Simulation summary

the gas-phase dissociative ionization e⁻ + ZnMe(GeH3) → ZnMe + GeH3⁺ + 2 e⁻
functional: r²SCAN-D4//ωB97X-D3(BJ)
remark: not checked against measurements
thermochemical threshold energy at 0 K: 10.95 eV

gas-phase reaction VMe4 + NH3 → VMe3(NH2) + CH4
functional: r²SCAN-D4//PBE0-D3(BJ)
remark: not checked against measurements; the barrier from the reactants' complex may be much higher
activation enthalpy at 298 K (one step, from separated reactants): 55.9 kJ/mol

the reaction SiHF* → SiF* + H* on Si-terminated NbSi2(10-12)
functional: harmonic transition-state theory on rev-vdW-DF2
remark: this method missed its lab check on barriers
log10 of the backward rate constant in s⁻¹ (300 °C, per site at unit coverages): 9.2

one P-for-Al substitution 1.1 Å deep in Al3Ti(110) with Al termination
functional: RPBE on rescaled rev-vdW-DF2 geometries
remark: the same calculation in rev-vdW-DF2 missed its lab check on pure metals
substitution energy (P taken from gaseous PH3 minus 3/2 H2, Al returned to solid Al): -0.24 eV
segregation energy (from the like site 4.0 Å deep, negative if this site is favored): 0.22 eV

the gas-phase reaction P(NEt2)3 → PH(NEt2)2 + EtN=CHMe
functional: PBE0-D3(BJ)
remark: not checked against measurements
reaction enthalpy at 298 K: 94.4 kJ/mol
reaction entropy at 298 K and 1 bar: 215 J/(mol K)

m-HfO2 (-111) slab in vacuum (P21/c, 5 cation layers), with 3 HCl taken up on each face per 44 Å² cell
functional: r²SCAN+rVV10
remark: not checked against measurements
mean bond length of O bound to 4 cations (at the surface): 2.19 Å
mean Bader charge of O bound to 4 cations (at the surface): -1.34 e
mean bond length of OH bound to 3 cations (at the surface): 2.23 Å
mean Bader charge of OH bound to 3 cations (at the surface): -0.70 e
mean bond length of H2O bound to 1 cation (at the surface): 2.16 Å
mean Bader charge of H2O bound to 1 cation (at the surface): 0.00 e

am-In2O3, O atom (bonded to 4 In; 3.26 Å from the defect) at an O vacancy holding one H (charge +1; as H on metal; the missing O was bonded to 4 In; nearest metals In at 1.9 Å, In at 2.2 Å, In at 2.3 Å, In at 2.5 Å and In at 3.7 Å)
functional: HSE06 on r²SCAN geometries
remark: such values missed their lab check; a learned potential made the glass; the sign means little, as η is near 1
quadrupole coupling C_Q of ¹⁷O: -3.05 MHz

Ti(CH3NCH2) adsorbed on Si-terminated C49-TiSi2(021) (axes a < c < b)
functional: r²SCAN+rVV10//rev-vdW-DF2
remark: the same calculation in rev-vdW-DF2 missed its lab check
formation energy (against Ti(s), CH4(g), NH3(g) and H2(g)): 0.65 eV

gaseous PPhCl, name: chloro(phenyl)phosphorus
functional: ωB97M-V//ωB97X-D3(BJ)
remark: not checked against measurements
adiabatic electron affinity: 1.63 eV

amorphous oxide of In and Zn in the atomic ratio 2:1, O atom (bonded to 2 In and 3 Zn at 2.09 to 2.37 Å), defect-free, quenched sample 1
functional: LAK on r²SCAN geometries
remark: such values missed their lab check; a learned potential made the glass
quadrupole coupling C_Q of ¹⁷O: -1.19 MHz

amorphous Al2O3 with 7.2 OH per nm², reaction Mo(CO)6 → Mo(CO)5* + CO at a full inhibitor layer of 1,2,4-triazole (bound by triazole + OH* → C2H2N3* + H2O; 2.7 per nm²), less one molecule per cell,, 1.11 nm² cell, gas at 10 Pa
functional: transition-state theory on ωB97M-V//r²SCAN+rVV10
remark: not checked against measurements; one patch of a glass that a learned potential made; the slab has a lower form; with estimated vibrations
log10 of the net rate per site in s⁻¹, ignoring competing reactions (150 °C): -8.6
log10 of the net rate per site in s⁻¹, ignoring competing reactions (250 °C): -7.0
log10 of the net rate per site in s⁻¹, ignoring competing reactions (350 °C): -5.9

unsupported 6-cation-layer (001) slab cleaved from ferroelectric o-ZrO2 (Pca21), polar axis c, 1×2 cell, with 2 × (OH⁻ added on the positive face and H⁺ added on the negative face), doped with 2 N for O and 1 O vacancy per 53 Å² cell, dopants in the outermost cation layer at the polarization's negative face
functional: LDA on r²SCAN+rVV10 geometries
remark: not checked against measurements
solution energy (taking up NH3 and giving off H2O): 1.961 eV per N

beta-Si3N4 [P63/m], La on Si's site
functional: hybrid DFT (HSE06)
remark: not checked against measurements
emission width at 300 K (electron capture at charge 0): 0.73 eV

Cu_5 cluster on monolayer WS2, unreacted with the surface
functional: DFT (PBEsol)
remark: the same calculation in r2SCAN+rVV10 missed its lab check; the flat form isn't level
energy of the heaped or upright form less the flat-lying form: -0.04 eV

Cl-covered Ge(111), reaction SiH3(g) + Cl* → SiH3Cl(g) (abstraction by a radical) at a surface Ge atom, 1.25 nm² cell
functional: HSE06-D3(BJ)//r²SCAN+rVV10
remark: not checked against measurements
adsorption energy before reaction (negative if bound): -0.20 eV
reaction energy (from the separated reactants to the separated products): -1.04 eV

an isolated pair of neutral Mg and Ag atoms, lowest electronic state found, relative to the separate atoms
functional: scalar-relativistic MP2
remark: not checked against measurements
interaction energy (0.2 Å apart): 10233.3 eV
interaction energy (0.25 Å apart): 6280.8 eV
interaction energy (0.3 Å apart): 4128.8 eV
interaction energy (0.35 Å apart): 2876.4 eV
interaction energy (0.4 Å apart): 2061.7 eV
interaction energy (0.45 Å apart): 1485.3 eV

amorphous In-Zn oxide (In:Zn = 1:2), In atom (bonded to 6 O; 3.96 Å from the defect) at an O vacancy holding one H (charge -1; as H on metal; the missing O was bonded to 4 In; nearest metals In at 1.9 Å, In at 2.2 Å, In at 2.3 Å, In at 2.7 Å and Zn at 2.9 Å)
functional: DFT (r2SCAN)
remark: such values missed their lab check, which had only other elements; a learned potential made the glass; it may ionize in a larger cell; metals trap two of the electrons, and in HSE06 such forms are almost never as stable as charge +1
quadrupole coupling C_Q of ¹¹⁵In: -140 MHz
field-gradient asymmetry η: 0.49

InGaZnO4 (amorphous, low density, 4.75 g/cm³), O atom (bonded to 1 In, 1 Ga and 1 Zn; 3.90 Å from the defect) at an O vacancy holding one H (charge -1; as H on metal; the missing O was bonded to 2 In, 1 Ga and 1 Zn; nearest metals Ga at 1.7 Å, Zn at 2.6 Å, In at 2.6 Å, In at 3.0 Å and Zn at 3.4 Å)
functional: DFT (r2SCAN)
remark: not checked against measurements; a learned potential made the glass; it may ionize in a larger cell; metals trap two of the electrons, and in HSE06 such forms are almost never as stable as charge +1; includes a lasting rearrangement of the glass; without the cell's charged background, about 0.2 eV higher per unit of positive charge; with the core hole its sign may differ
initial-state O 1s binding-energy shift (relative to its element's mean in the defect-free film): -0.12 eV
initial-state O 1s binding-energy shift (relative to the same atom without the defect): -0.58 eV

P42/mnm phase of SnO2 containing 1.1×10²¹ molybdenum atoms per cm³ in place of 4.17% of its tin atoms, periodic array of neutral dopants, at the undoped r2SCAN lattice, no spin-orbit coupling
functional: DFT (r2SCAN)
remark: not checked against measurements; dopant states pin the Fermi level, so the carrier count is an estimate
Fermi level above the conduction band edge: 0.268 eV

the gas-phase dissociative ionization e⁻ + Ni(CO)3(N2) → Ni(CO)3 + N2⁺ + 2 e⁻
functional: B2GP-PLYP-D3(BJ)//ωB97X-D3(BJ)
remark: not checked against measurements
thermochemical threshold energy at 0 K: 16.27 eV

gaseous HfH2Cl2⁺, doublet, rearranged, cation of: dichlorodihydridohafnium
functional: ωB97X-D3(BJ)
shortest Hf-H distance: 2.337 Å
shortest Hf-Cl distance: 2.250 Å

bare Ru(0001) surface, tetrakis(dimethylamido)hafnium adsorbed on a full inhibitor layer of trichloro(propyl)silane (bound by Si(nPr)Cl3 → SiC3H7Cl* + 2 Cl*; 1.3 per nm²), less one molecule per cell,, 1.57 nm² cell
functional: optB88-vdW//r²SCAN+rVV10
remark: not checked against measurements; the inhibitors move aside, over an unknown barrier
molecular adsorption energy (negative if bound): -3.28 eV

Sc in place of Ga paired with O in place of N at the 180° domain wall on (21-30) in wurtzite GaN, an IDB* with a kink every 2½ cells, whose step moves those kinks, charge +1, defect at (0.333, 0.667, 0) and (0.333, 0.667, -0.5) of the non-polar parent's cell, one defect per 87 Å² of wall
functional: r²SCAN+rVV10
shortest bond of O (in its preferred domain): 2.01 Å
Bader charge of O (in its preferred domain): -1.37 e

amorphous In-Ga-Zn oxide (In:Ga:Zn = 4:1:1), O atom (neighbours Ga at 1.80 Å (which has 4 O), Zn at 1.97 Å (4 O), In at 2.13 Å (6 O)), defect-free, quenched sample 1, 1 eV broadening, energy scale calibrated to ZnO's measured peak
functional: r²SCAN with half a core hole
remark: not checked against measurements; a learned potential made the glass
peak cross-section of the O K-edge absorption (1st of 2 peaks): 1.18 Mb
peak cross-section of the O K-edge absorption (2nd of 2 peaks): 1.14 Mb